First-principles data

Task: estimate the r2SCAN result for Rb$_2$CaCd$_2$O$_4$ [C2/m, no. 12].
Answer: computed smallest direct gap 1.675 eV

Task: estimate the PBEsol result for YIrNiP2 [I-4m2].
Answer: lowest optical phonon at the zone centre (negative if imaginary) 56.12 cm⁻¹, resistivity from phonons at 300 K (in the basal plane) 85.16 μΩ cm, resistivity from phonons at 300 K (along c) 33.23 μΩ cm, electron-phonon coupling constant λ 0.937 and electrons' mean free path at 300 K 3.112 nm

Q: What does TASK give for CsIrS2 [R3m]?
A: The hole mass (harmonic mean over directions) is 0.898 m_e.

Q: What does r2SCAN give for Al$_4$PAsSb$_2$ [Cm, no. 8]?
A: The hole mass (harmonic mean over directions) is 0.238 m_e and the highest zone-centre vibration of the computed cell is 410.8 cm⁻¹.

Q: What does DD-RSH-CAM give for NbGaF$_6$ [R$\bar{3}$, no. 148]?
A: The computed smallest direct gap is 6.809 eV.

Task: estimate the MACE-MPA-0 (machine-learned potential) result for W4AlC2As [P-6m2] (remark: without LO-TO splitting).
Answer: top optical phonon 415 cm-1

Q: What does r2SCAN give for Li7TaO6 [R3] (remark: without LO-TO splitting)?
A: The top optical phonon is 757 cm-1.

Task: estimate the r2SCAN result for LuNbS4 [C2/c].
Answer: mean electron mass 0.40 m_e

Task: estimate the HSEsol result for ZrS2 [R-3m] (at 1 GPa).
Answer: computed smallest direct gap 2.278 eV

Task: estimate the r2SCAN result for ordered Mg$_{0.2}$Cd$_{0.8}$S [Imm2, no. 44].
Answer: static permittivity 8.4

Q: What does SevenNet-l3i5 (machine-learned potential) give for SrMgGaAl2 [Imm2]?
A: The bulk modulus is 46 GPa.

Q: What does LDA give for PtCl2Br2 [P2/m] (remark: without LO-TO splitting)?
A: The top optical phonon is 329 cm-1.